With r2SCAN, we obtain for the (1 1 0) face of orthorhombic MnFeAl2 [Pmmm] (terminated by MnFeAl2 over MnFeAl2) an isotropic part of the surface stress tensor (positive for tension) of 1.0 N/m.
With r2SCAN+U, we obtain for a neutral missing vanadium atom (Va_V) in alpha-MnMoO4-type CrVO4 [C2/m] (Wyckoff 4i, x = 0.27, y = 0, z = 0.9, vanadium-rich growth) a formation energy E_f of 10.39 eV.